Simulation summary

V_O defect in amorphous Ga-Zn oxide, Ga/Zn = 5/1, S5 (174-atom structural model) | HSE06 (relaxed in HSE06) + transition-state theory with r2SCAN prefactors (remark: a learned potential made the glass; not checked against measurements; the highest saddle's energy is only estimated; corrected for the glass's own relaxation) | Arrhenius activation energy of the defect diffusivity (q = +2, 100–400 °C): 1.34 eV | log10 of the diffusion prefactor in cm²/s (charge +2, 100 to 400 °C): -2.1
a bilayer of GaSe-type Ga2SSe (S-Ga-Ga-Se from the bottom) on GaSe-type Ga2SSe (Se-Ga-Ga-S from the bottom) in AbbA AccA stacking, sites lettered from the bottom, anions in capitals | r2SCAN+rVV10 (remark: not checked against measurements) | energy relative to AbbA BaaB stacking: 69.61 meV per unit cell | d_int (distance between the layers' facing atomic planes): 3.836 Å
initially bare α-MoO3(010), after replacing 1.5 O per nm² by S, reaction O(surface) + H2S(g) → S(surface) + H2O(g), cell area 1.29 nm² | r2SCAN+rVV10 (remark: not checked against measurements; the slab may be too thin) | coverage-averaged reaction energy, 0 → this coverage: -0.13 eV | average reaction energy from 0.8 per nm² to this coverage: -0.14 eV
Cu (Fm-3m), Ni on Cu's site at the 1/2⟨110⟩ 60° dislocation, Burgers vector 1/2⟨110⟩, line along ⟨110⟩, glide plane (111), one defect per 7.6 Å of line | PBEsol (remark: the same calculation in r2SCAN missed its lab check) | defect–dislocation binding energy, positive for attraction: 0.04 eV
rutile SnO2 (P42/mnm), F on O's site next to In on Sn's site, charge +1, spin 1/2, about Cs symmetry, nucleus: O with 2 Sn at 2.17 to 2.18 Å and 1 In at 2.29 Å, with the most spin | HSE06 | ¹⁷O principal hyperfine coupling constant (smallest in magnitude): 78.5 MHz | ¹⁷O principal hyperfine coupling constant (middle by magnitude): 79.7 MHz | largest-magnitude principal value of the ¹⁷O hyperfine tensor: -315 MHz | core contribution to the ¹⁷O Fermi contact term: 113 MHz
bare monoclinic ZrO2(-111), C atom (bonded to 3 H and Ga, and to Zr of the surface) of intact adsorbed GaMe3, coverage 0.75 per nm² | PBEsol ΔSCF on r2SCAN+rVV10 geometries (remark: not checked against measurements) | shift in carbon 1s binding energy from that of carbon bonded to 3 H and Ga in trimethylgallium vapour: -1.06 eV
adsorbate-free (111) surface of CoSi2 with Si/Co/Si as its top three atomic layers, Cl atom (in Cl2OW; bonded to W, and to Si and Co of the surface) of reacted WOCl4 (split into Cl2OW (on Co and Si), Cl (on Si) and Cl (on Co and Si)), adsorbed at an areal density of 0.91/nm² | r2SCAN on r2SCAN+rVV10 geometries (remark: other products may be lower) | Q_Bader of Cl (ground state): -0.61 e | Bader charge on core-ionised Cl, counting the hole's positive charge: -0.08 e | adsorbate's uptake of Bader electrons in response to core ionisation (overstates the charge transfer): 0.66
1.3×10²¹ cm⁻³ S-doped SiC (polytype 4H, P63mc, Si-site dopant fraction 2.78%), periodic array of neutral dopants, site beside 4 C (hexagonal), at the undoped r2SCAN lattice, third-lowest competing form, moved to the site beside 4 C (quasi-cubic), site symmetry 3m | r2SCAN (remark: not checked against measurements) | energy relative to the preferred form with site symmetry m: 0.51 eV | average distance from S to its nearest neighbors: 1.981 Å | shortest bond length around S: 1.882 Å | longest S nearest-neighbor bond length: 2.014 Å | S off-center displacement: 0.01 Å
AlN (P63mc), struck Al lattice atom, one trajectory in a 192-atom wurtzite supercell at 0 K, primary knock-on atom bound to 4 N and given 106 eV of kinetic energy, impulse approx. 3° from [000-1] and 69° from aiming at a bonded neighbour, launch line offset 0.2 Å from the N atom 3.1 Å ahead | PBEsol on r2SCAN geometries (remark: not checked against measurements) | stored defect energy after relaxation: 11.40 eV
aqueous conversion of [Ru(C2H6O7P2)(H2O)4] (octahedral, singlet, ligand bound by 2 phosphoryl O, protonated at alcohol O and phosphoryl O ×2) to [Ru(C2H6O7P2)(H2O)5] (octahedral, singlet, ligand bound by 1 phosphoryl O, protonated at alcohol O and phosphoryl O ×2), balanced by liquid water; ligand, in any protonation state: 1-hydroxyethane-1,1-diphosphonate | LC-ωPBE-D3(BJ)/SMD//B3LYP-D4 with no outer waters (remark: not checked against measurements) | standard ΔG at 25 °C: 6.3 kJ/mol
TiSi2 (Fddd), P migration by the interstitial mechanism, at rest P takes a site of Si and pushes that atom out, with a the shortest axis and c the longest, at the highest saddle for diffusion along [100], P next to 4 Si and 5 Ti, host Si displaced off the lattice sites | r2SCAN | Bader charge on P: -1.41 e | QTAIM atomic basin volume of P: 17.6 Å3
nitrided SiO2 film on the Si(001) substrate, regular Si-Si bond with added N (charge 0; spin moment 1 μB; 1.2 Å into the Si from the interface; nearest its centre are N at 0.1 Å, Si at 1.6 Å and Si at 1.6 Å) in a stack | PBEsol on HSE06 geometries (remark: atoms' shifts narrowly missed their lab check; one small model of the interface) | defect-induced initial-state Si 2p binding-energy shift averaged over 2 atoms 1.6 Å from the defect center: -0.48 eV | defect-induced N 1s core-level binding-energy shift without final-state effects, for an individual atom 2.8 Å from the defect centre: -0.32 eV | defect-induced O 1s core-level binding-energy shift without final-state effects, for an individual atom 2.8 Å from the defect centre: -0.18 eV | defect-induced O 1s core-level binding-energy shift without final-state effects, for an individual atom 2.9 Å from the defect centre: -0.16 eV | defect-induced initial-state Si 2p binding-energy shift averaged over 2 atoms 3.0 Å from the defect center: -0.04 eV | defect-induced initial-state Si 2p binding-energy shift averaged over 2 atoms 3.1 Å from the defect center: -0.06 eV
m-HfO2, Br atom occupying an O lattice site, charge -1, on the O site with 3 Hf at 2.04 to 2.14 Å, atom: O with 3 Hf at 2.01 to 2.20 Å and 1 Br at 2.60 Å, 2.6 Å from the defect | PBEsol ΔSCF on r2SCAN geometries (remark: such values missed their lab check) | O 1s core-level shift relative to the same site in the perfect crystal: -0.50 eV | O 1s binding energy minus its site-averaged value in the defect-free lattice: -0.74 eV
WS2 5-layer with stacking sequence AbA/BcB/CaC/BcB/CbC, stacking order: bottom → top, anions: uppercase | rev-vdW-DF2 (remark: not checked against measurements; this method probably binds layers somewhat too strongly) | Eb per interface: 22.63 meV/Å²
α-cristobalite SiO2(101) surface with 4.9 NH2 groups per nm², etch step (*O)3Si(NH2) + HCl(g) → (*O)3SiCl + NH3(g) (HCl replacing NH2), in-plane cell area of 1.63 nm² | HSE06-D3(BJ)//r2SCAN+rVV10 with a ωB97M-V cluster correction (remark: not checked against measurements; a proton is already shared or passed in the adsorbed state; the surface is metastable, as it has a lower form) | pre-reaction adsorption energy (negative = favorable): -0.63 eV
hydroxylated hexagonal La2O3(0001), with 10.0 OH per nm², reaction O-ZrCl3* + H2O → O-ZrCl2(OH)* + HCl (co-reactant's ligand exchange; following O-H* + ZrCl4 → O-ZrCl3* + HCl; the grafted Zr is bonded to one O and two OH of the surface), 1.20 nm² cell | HSE06-D3(BJ)//r2SCAN+rVV10 (remark: not checked against measurements) | adsorption energy prior to reaction, negative for binding: -0.94 eV | ΔE_rxn from the separated reactants to the separated products: 0.73 eV | E_rxn with the gaseous product still adsorbed, relative to the separated reactants: 0.11 eV | product desorption energy: 0.62 eV
bond-breaking step CH3OH* → CH3O* + hydrogen adatom on ruthenium (0001) with a preadsorbed CO density of 9.8 nm⁻², A = 1.02 nm² | optB88-vdW//rev-vdW-DF2 (remark: not checked against measurements) | energy of reaction with all species adsorbed separately: -0.38 eV
amorphous Al2O3 with 7.2 F/nm², ligand transfer F* + SiBr4 → Br* + SiFBr3, which hands Br to a top Al atom (originally bonded to 2 O and 2 F), cell area 1.11 nm² | r2SCAN+rVV10 (remark: one patch of a glass that a learned potential made; the surface is metastable, as it has a lower form) | r(Br-Al) at the TS, bond formed: 2.59 Å | r(Si-F) at the TS, bond formed: 2.23 Å | interatomic Si-Br distance in the activated complex (bond cleaved by the reaction): 2.31 Å | interatomic F-Al distance in the activated complex (bond cleaved by the reaction): 1.74 Å | lower bound on the imaginary-mode wavenumber of the transition state: 65 cm^-1
gaseous MoCl(NCMe), name: (acetonitrile)chloromolybdenum | binary-encounter-Bethe (BEB) theory on G0W0 levels//ωB97X-D3(BJ) (remark: not checked against measurements; a ground state's spin is unsure) | total electron-impact ionization cross section at 8 eV: 0.329 Å² | total electron-impact ionization cross section at 10 eV: 1.46 Å² | total electron-impact ionization cross section at 12 eV: 3.20 Å² | total electron-impact ionization cross section at 15 eV: 5.70 Å² | total electron-impact ionization cross section at 20 eV: 9.38 Å² | total electron-impact ionization cross section at 30 eV: 14.2 Å²
gas-phase ion-pair formation e⁻ + BMe3(PMe3) → BMe2(PMe3)⁺ + CH3⁻ + e⁻ | r2SCAN-D4//ωB97X-D3(BJ) (remark: not checked against measurements) | thermochemical threshold at 0 K: 8.27 eV
O interstitial near the interface of SiO2 on the (0001) and (000-1) faces of 4H-SiC, model 3, 0.7 Å into the amorphous SiO2 from interface 1, the Si face, (0001), of 4H-SiC against SiO2, bonded to 1 C + 1 Si at charge +2, bonded to 2 Si at charge -2 | HSE06 (remark: one site in one model; one charge is only metastable; a charge may be bound only by the small cell; this method missed its lab check) | -1/-2 CTL referenced to the VBM of amorphous SiO2: 6.27 eV | E_CBM(a-SiO2) − ε(-1/-2): 1.20 eV
Al vacancy near the Si3N4/polar-Al0.25Ga0.75N interfaces, 1.4-Å depth in Al0.25Ga0.75N relative to interface 2, (000-1) (N-polar) Al0.25Ga0.75N face adjoining Si3N4, bonded to 4 N atoms | HSE06 (remark: one site in one model; a metastable level; includes a wider rearrangement of the stack; a broken-symmetry spin state; this method missed its lab check; includes rebonding) | vertical charge transition level above the Al0.25Ga0.75N VBM (charge 0 → -1): 2.96 eV | lattice relaxation energy following the vertical 0 → -1 transition: 1.09 eV | vertical charge transition level above the Al0.25Ga0.75N VBM (charge -1 → 0): 1.20 eV | lattice relaxation energy following the vertical -1 → 0 transition: 0.67 eV | ΔQ between the relaxed geometries of charge states 0 and -1: 2.8 amu^½ Å
initially bare Ge(100), with buckled dimers (p(2×2)), then modified (added HF: 4.7 per nm²), recoil ejection of H from the surface, kick along the outward normal to the H atom, which has 1 H-Ge bond to the surface and lies 0.16 Å below the highest atom, 1.28 nm² cell at 0 K | r2SCAN (remark: this method missed its lab check on differences between elements' cohesive energies) | energy required to fully detach neutral H without re-optimisation of any atomic positions: 3.28 eV
ZB InP, Si-H pair (Si_In–H_i), charge +1, spin 1/2, about C3v symmetry, nucleus: P with 1 Si at 2.27 Å and 3 In at 2.60 to 2.64 Å, 4.43 Å from the atom with the most spin, mean of 3 alike | HSE06 (remark: this charge is never the stable one; the isotropic part lacks core polarization) | ³¹P principal hyperfine coupling constant (smallest in magnitude): 15.6 MHz | intermediate-magnitude principal value of the ³¹P hyperfine tensor: 19.7 MHz | ³¹P A-tensor principal component of greatest magnitude: 50.2 MHz
WC (P-6m2), interstitial Ta (Ta_i) diffusion | r2SCAN | Bader atomic charge of tantalum in the transition-state configuration: 1.24 e | local magnetic moment on Ta in the transition state: 0 Bohr magnetons | transition-state relaxation volume: 26.9 Å3 | shortest Ta–C separation in the transition-state geometry: 1.90 Å | shortest Ta–W separation in the transition-state geometry: 2.24 Å
H3PO4-mediated Si–N bond hydrolysis in SiF3–NHSi(CH3)3 (SiCN cluster model) in water, 3 extra explicit H2O, [etchant] = 1 M, associative pathway | ωB97M-V/SMD//B3LYP-D4 (remark: this method missed its lab check) | ΔE(IM3, adduct) relative to separated reactants: -120.3 kJ/mol | electronic energy of the fourth transition state relative to the separated reactants (Si-O breaks and 2 H transfers): -41.2 kJ/mol | relative electronic energy of intermediate 4 (adduct, separated reactants = 0): -82.7 kJ/mol | electronic energy of TS5 (Si–N bond cleavage) relative to the separated reactants: -48.4 kJ/mol | electronic energy of the post-reaction complex with respect to the separated reactants: -128.9 kJ/mol
HfZrO4 (Pc), Y on Zr's site next to a vacancy of O, on the O site with 1 Hf + 2 Zr neighbours at a mean 2.11 Å, net spin 0 μB at charge +1 and 1 μB at charge 0 | HISS (remark: such barriers missed their lab check, and real ones can be far lower) | classical barrier for electron capture at charge state +1 (configuration-coordinate diagram): 0.11 eV | Marcus barrier for electron capture in charge state +1: 0.10 eV
O vacancy with added N near the amorphous Al2O3/amorphous InGaZnO4 interface, a-Al2O3 side of interface 1, d = 0.6 Å | HISS (remark: one site in one model; the passivant doesn't stay bonded at the defect; includes a wider rearrangement of the stack; its depth differs with its charge; the same calculation in HSE06 missed its lab check) | +4/-1 CTL referenced to the VBM of amorphous InGaZnO4: 2.47 eV
amorphous InGaZnO_x (In/Ga/Zn molar ratio 2/1/3), O atom (bonded to 3 In and 1 Zn; 3.27 Å from the defect) at interstitial H (charge +1; as a hydroxyl; nearest metals In at 2.6 Å, Ga at 2.6 Å, In at 2.7 Å, In at 3.1 Å and In at 3.2 Å) | r2SCAN (remark: such values missed their lab check; a learned potential made the glass; includes a lasting rearrangement of the glass) | C_Q(¹⁷O): 1.88 MHz | ηQ: 0.48
•N≡Ga3 dangling bond with the N replaced by S, near the interface of SiO2 on polar-face GaN, 1.1 Å inside GaN from interface 2, SiO2/GaN on the (000-1) N face | HSE06 (remark: one site in one model; a metastable level; this method missed its lab check) | trap energy ET − EV for the +1/0 transition, with respect to the GaN valence band: 0.55 eV
H at the Σ3(111)[1-10] coherent twin boundary in fcc Ir, solute in interstitial positions, 3.12 per nm² of boundary area | LAK + Landauer transport (remark: the same calculation in r2SCAN missed its lab check on pure metals' clean boundaries; the solute hardly binds there; the solute's site lies off the boundary plane; may not be converged) | added area-specific resistance vs. the undoped boundary: 0.0153 fΩ m² | ASR (area-specific resistance): 0.115 fΩ m² | ⟨R⟩, average electron reflection probability: 17.6 % | Landauer G/A: 1.532 ×10¹⁵ S/m²
zircon-type HfSiO4, Al-B pair (Al_Si–B_Si), charge -1, spin 1/2, about Cs symmetry, nucleus: Si with 4 O at 1.63 to 1.64 Å, 4.15 Å from the atom with the most spin | DD-PBE0 on HSE06 geometries | N↑ − N↓ in the atom's Voronoi cell: 0.000 electrons